crystal & symmetry & case & theory & formation energy [eV/atom] \\
\hline
PdAu2 intermetallic & P-3m1 & - & r2SCAN meta-GGA & -0.06 \\
Ta2Ni2Be15 intermetallic & R-3m & - & r2SCAN meta-GGA & -0.27 \\
LaPt2Ga5 intermetallic & Immm & - & r2SCAN meta-GGA & -0.77 \\
gold scandium oxide (AuSc3O6) & P-1 & - & r2SCAN meta-GGA & -2.92 \\
CdSiAsP & Cc & - & r2SCAN meta-GGA & -0.24 \\
Y2AsS & R-3m & - & r2SCAN meta-GGA & -2.07 \\
titanium antimonide (Ti5Sb) & P-62m & - & r2SCAN meta-GGA & -0.20 \\
scandium manganese silicide (Sc4Mn4Si7) & I4/mmm & - & r2SCAN meta-GGA & -0.61 \\
calcium lead telluride (CaPb3Te4) & R-3m & - & r2SCAN+rVV10 & -0.83 \\
chalcopyrite AgAlS2 & I-42d & - & r2SCAN+rVV10 & -0.90 \\
ordered InSb0.5As0.5 & P-4m2 & - & r2SCAN+rVV10 & -0.26 \\
molybdenum iron silicide (Mo2Fe3Si) & P63/mmc & - & r2SCAN meta-GGA & -0.18 \\
Hf3WN4 & Pm-3m & no spin & r2SCAN meta-GGA & -1.36 \\
C13H7NF4 & P-1 & - & HSE06+D3 & -0.29 \\
BaCd intermetallic & Pm-3m & - & r2SCAN meta-GGA & -0.35 \\
Na2SiTe4 & P21/c & - & HSEsol & -0.52 \\